Computed values

Within r²SCAN, ordered In0.25Ga0.25Al0.5P [No. 38] (ε_biax = +1% in the (001) plane, all other strains zero) is found to have an average nearest-neighbor distance of 2.400 angstrom, a shortest Al–neighbor distance in the first coordination shell of 2.358 angstrom and a maximum first-shell Al–neighbour separation r$_{max}$ of 2.430 angstrom.
Within r²SCAN, ScPtPdIn [F-43m] (-3.6% biaxial strain in the (111) plane, other dimensions held) is found to have an average nearest-neighbor distance of 2.737 angstrom, a shortest Pd–neighbor distance in the first coordination shell of 2.735 angstrom and a maximum first-shell Pd–neighbour separation r$_{max}$ of 2.844 angstrom.
TiW$_4$ [R$\bar{3}$m] (on the lattice of TiTa4) was studied in r²SCAN, where its average nearest-neighbor distance equals 2.802 angstrom and its mean distance d$_{avg}$ of the 8 nearest atoms from the W site equals 2.845 angstrom.
Pb$_2$SnSe$_3$ [Pmmn] (on the lattice of Pb2SnS3) was studied in PBEsol, where its average nearest-neighbor distance equals 2.901 angstrom and its mean distance d$_{avg}$ of the 6 nearest atoms from the Se site equals 2.927 angstrom.
Within HSE06, Mg$_2$HfTiN$_4$ [P2/m] (+1.5% uniaxial strain along [001], other dimensions held) is found to have an average nearest-neighbor distance of 2.153 angstrom, a shortest Mg–neighbor distance in the first coordination shell of 2.220 angstrom and a maximum first-shell Mg–neighbour separation r$_{max}$ of 2.288 angstrom.
ordered Mg$_{0.6}$Zn$_{0.4}$S [R3m] (on the lattice of Cd3Zn2S5) was studied in r²SCAN, where its average nearest-neighbor distance equals 2.438 angstrom and its mean distance d$_{avg}$ of the 4 nearest atoms from the Mg site equals 2.489 angstrom.
Li$_2$HfCl$_6$ [R$\bar{3}$] (-3% uniaxial strain along [11-20], other dimensions held) was studied in HSE06+D3, where its average nearest-neighbor distance equals 2.449 angstrom, its shortest Cl–neighbor distance in the first coordination shell equals 2.431 angstrom and its maximum first-shell Cl–neighbour separation r$_{max}$ equals 2.548 angstrom.
Within r²SCAN, Pt$_2$B [P6$_3$/mmc] (+3.38% shear strain between [0001] and [11-20]) is found to have an average nearest-neighbor distance of 2.170 angstrom, a shortest Pt–neighbor distance in the first coordination shell of 2.170 angstrom and a maximum first-shell Pt–neighbour separation r$_{max}$ of 2.200 angstrom.
Within r²SCAN, Al2PAs [P-4m2] (-3% biaxial strain in the (110) plane, other dimensions held) is found to have an average nearest-neighbor distance of 2.358 angstrom, a shortest Al–neighbor distance in the first coordination shell of 2.338 angstrom and a maximum first-shell Al–neighbour separation r$_{max}$ of 2.393 angstrom.
ZrCo$_2$Zn [I4/mmm] (on the lattice of VCo2Zn) was studied in r²SCAN, where its average nearest-neighbor distance equals 2.462 angstrom and its mean distance d$_{avg}$ of the 8 nearest atoms from the Zr site equals 2.462 angstrom.
Within HSE06, BAl$_4$As$_4$Sb [I$\bar{4}$m2] (+3% shear strain between [100] and [001]) is found to have an average nearest-neighbor distance of 2.389 angstrom, a shortest B–neighbor distance in the first coordination shell of 2.231 angstrom and a maximum first-shell B–neighbour separation r$_{max}$ of 2.288 angstrom.
Within r²SCAN, Y$_3$GaSe$_2$ [Immm] (+2% biaxial strain in the (001) plane, other dimensions held) is found to have an average nearest-neighbor distance of 2.930 angstrom, a shortest Se–neighbor distance in the first coordination shell of 2.953 angstrom and a maximum first-shell Se–neighbour separation r$_{max}$ of 2.969 angstrom.